crystal, space group, case, method, remark, result
α-alumina, #167, "As_O, charge +5, As relaxed off the site, like an interstitial beside a vacancy, no free-carrier scattering, averaged over directions", r2SCAN + T-matrix and Boltzmann transport, this method missed its lab check on dopants that give free carriers; the defect's scattering is probably a little low, "k_L (300 K, defect conc. 1e17 cm⁻³) 39.5 W m⁻¹ K⁻¹; κ_L at 300 K with 1 × 10¹⁸ defects/cm³ 39.1 W m⁻¹ K⁻¹; κ_ph (T = 300 K, n_def = 1 × 10¹⁹ cm⁻³) 35.6 W m⁻¹ K⁻¹; lattice thermal conductivity at 300 K for a defect concentration of 1 × 10²⁰ cm⁻³ 21.6 W m⁻¹ K⁻¹"
bare TiN(100), -, "reaction [C2H5O]* + Hf(NMe2)4 → NMe2* + [C2H5O]Hf(NMe2)3 (Hf(NMe2)4 = tetrakis(dimethylamido)hafnium) at a full inhibitor layer of ethanol (bound by EtOH → C2H5O* + ½ H2; 6.7 per nm²), less one molecule per cell,, 1.78 nm² cell", r2SCAN+rVV10, not checked against measurements; other bonds change too, "ΔE, separated reactants → adsorbed products -0.29 eV; reaction energy from the separated reactants to the separated products 0.29 eV"